Relaxed structures from a DFT study of the aqueous cleavage of the Si-Si bond of SiH(SiH3)2-SiH3 (a cluster model of silicon) by HF; 1 further explicit water

They can include metastable forms and fragments. Learned potentials proposed many of the starting structures.

The reactants' complex (1 F, 13 H, 1 O and 4 Si atoms, singlet), relaxed in B3LYP-D4 in a continuum of water:
19
pbc="F F F"
Si -0.245 0.463 2.185
Si -0.308 -1.445 0.821
Si -2.013 -1.225 -0.777
Si 1.766 -1.737 -0.236
F 0.527 4.198 -0.417
O 0.552 2.118 -1.766
H -1.545 0.657 2.881
H 0.029 1.664 1.355
H 0.825 0.344 3.211
H -0.591 -2.64 1.666
H -3.342 -1.111 -0.12
H -2.037 -2.391 -1.699
H -1.786 0.004 -1.584
H 1.743 -2.911 -1.147
H 2.093 -0.528 -1.039
H 2.846 -1.936 0.767
H 1.236 1.493 -1.47
H 0.532 3.357 -0.933
H -0.282 1.624 -1.7

The products' complex (1 F, 13 H, 1 O and 4 Si atoms, singlet), relaxed in B3LYP-D4 in a continuum of water:
19
pbc="F F F"
Si 0.932 1.421 1.208
Si -1.183 0.579 0.63
Si -1.226 -1.629 -0.174
Si 1.152 0.293 -2.962
F -1.698 1.52 -0.644
O -0.538 -0.912 2.756
H 1.371 2.447 0.222
H 1.943 0.333 1.227
H 0.896 2.056 2.553
H -2.216 0.847 1.659
H -2.348 -2.395 0.428
H 0.048 -2.324 0.139
H -1.405 -1.631 -1.652
H 2.291 1.194 -3.264
H 1.263 -0.944 -3.774
H 1.186 -0.067 -1.523
H -0.67 -0.433 3.589
H 0.329 -1.336 2.85
H -0.125 0.979 -3.268

An intermediate (1 F, 13 H, 1 O and 4 Si atoms, singlet), relaxed in B3LYP-D4 in a continuum of water:
19
pbc="F F F"
Si 0.673 -0.103 -2.156
Si -1.169 0.763 -0.997
Si -2.108 -0.567 0.686
Si 0.486 1.633 0.758
F -2.372 0.354 -2.235
O 1.865 -1.678 1.508
H 0.368 -0.759 -3.463
H 1.356 -1.13 -1.318
H 1.686 0.955 -2.439
H -1.517 2.214 -1.099
H -2.626 0.271 1.807
H -3.235 -1.452 0.264
H -1.068 -1.461 1.274
H 1.518 0.745 1.452
H 1.401 2.712 0.246
H -0.141 2.276 1.966
H 1.692 -0.684 1.456
H 1.001 -2.12 1.664
H 2.191 -1.969 0.628

An intermediate (1 F, 13 H, 1 O and 4 Si atoms, singlet), relaxed in B3LYP-D4 in a continuum of water:
19
pbc="F F F"
Si 0.682 -0.115 -2.154
Si -1.16 0.757 -0.999
Si -2.103 -0.561 0.692
Si 0.493 1.637 0.756
F -2.362 0.34 -2.234
O 1.86 -1.675 1.481
H 0.381 -0.751 -3.472
H 1.344 -1.164 -1.326
H 1.714 0.931 -2.413
H -1.506 2.208 -1.111
H -2.65 0.288 1.789
H -3.211 -1.468 0.267
H -1.06 -1.429 1.31
H 1.535 0.756 1.443
H 1.396 2.728 0.246
H -0.136 2.268 1.969
H 1.7 -0.678 1.447
H 1.014 -2.1 1.741
H 2.068 -1.97 0.567
